- the reaction TiCpCl3(g) + 5/2 [AlI3]2(g) + 15/2 H2(g) → Al3Ti(s) + AlCp(g) + AlCl3(g) + 15 HI(g): RPBE//rev-vdW-DF2 (remark: this method missed its lab check, putting depositions too far uphill) reaction energy (electronic) 15.65 eV, Gibbs free energy change at 200 °C for gaseous reactants and products each at 1 bar 10.76 eV, Gibbs free energy change at 300 °C for gaseous reactants and products each at 1 bar 9.87 eV, Gibbs free energy change at 400 °C for gaseous reactants and products each at 1 bar 9.00 eV